Computed values

r2SCAN+rVV10 predicts that C9H8O4 (space group P-1) has a 2p orbital population per C atom (occupied states) of 2.6, a band center ε_2p − E_VBM of occupied C states of -4.85 eV, a 1s orbital population per H atom (occupied states) of 0.7, a band center ε_1s − E_VBM of occupied H states of -5.33 eV, a 2p orbital population per O atom (occupied states) of 4.4 and a band center ε_2p − E_VBM of occupied O states of -3.94 eV.
r2SCAN gives Na4CdPt3O8 (space group C2/m) a 4d orbital population per Cd atom (occupied states) of 9.9, a band center ε_4d − E_VBM of occupied Cd states of -7.98 eV, a 5d orbital population per Pt atom (occupied states) of 7.9, a band center ε_5d − E_VBM of occupied Pt states of -3.33 eV, a 2p orbital population per O atom (occupied states) of 5.0 and a band center ε_2p − E_VBM of occupied O states of -3.92 eV.
r2SCAN predicts that BaGe2Ir2 (space group P2_1/c) has a 5p orbital population per Ba atom (occupied states) of 6.0, a mean energy of the filled barium 5p states measured from the Fermi level of -13.63 eV, a 5d orbital population per Ir atom (occupied states) of 8.2, a mean energy of the filled iridium 5d states measured from the Fermi level of -2.94 eV, a 4s orbital population per Ge atom (occupied states) of 1.5 and a mean energy of the filled germanium 4s states measured from the Fermi level of -9.32 eV.
r2SCAN predicts that Ba2InPt6Si (space group C2/m) has a 5p orbital population per Ba atom (occupied states) of 6.0, a mean energy of the filled barium 5p states measured from the Fermi level of -13.22 eV, a 5d orbital population per Pt atom (occupied states) of 9.2, a mean energy of the filled platinum 5d states measured from the Fermi level of -2.96 eV, a 5s orbital population per In atom (occupied states) of 1.3 and a mean energy of the filled indium 5s states measured from the Fermi level of -6.30 eV.
r2SCAN+rVV10 gives Br2Cs6FI3 (space group C2/m) a 2p orbital population per F atom (occupied states) of 5.9 and a band center ε_2p − E_VBM of occupied F states of -1.72 eV.
r2SCAN predicts that GaLa2Rh4Sb3 (space group P-4m2) has a 5d orbital population per La atom (occupied states) of 2.1, a mean energy of the filled lanthanum 5d states measured from the Fermi level of -2.47 eV, a 4f orbital population per La atom (occupied states) of 0.2, a mean energy of the filled lanthanum 4f states measured from the Fermi level of -1.83 eV, a 4d orbital population per Rh atom (occupied states) of 8.5 and a mean energy of the filled rhodium 4d states measured from the Fermi level of -2.61 eV.
r2SCAN+rVV10 gives MnS2 (space group C2/m) a 3d orbital population per Mn atom (occupied states) of 5.3, a band center ε_3d − E_VBM of occupied Mn states of -3.69 eV, a 3p orbital population per S atom (occupied states) of 4.5 and a band center ε_3p − E_VBM of occupied S states of -3.32 eV.
r2SCAN predicts that AuCa3Pt8 (space group R3m) has a 5d orbital population per Pt atom (occupied states) of 9.1, a mean energy of the filled platinum 5d states measured from the Fermi level of -3.18 eV, a 5d orbital population per Au atom (occupied states) of 9.8 and a mean energy of the filled gold 5d states measured from the Fermi level of -3.64 eV.